DFT results

compound, space group, system, functional, remark, result
Ca5Ga6O14, "Cmc21, #36", self-trapped electron, DFT (r2SCAN), no self-trapped carrier was found, polaron self-trapping energy 0.00 eV
Ag2InGaS4, "I-4, #82", F substitutional on S, hybrid DFT (HSE06), -, transition level ε(+/−) measured from the VBM 1.62 eV; transition level ε(+/−) measured down from the CBM 0.21 eV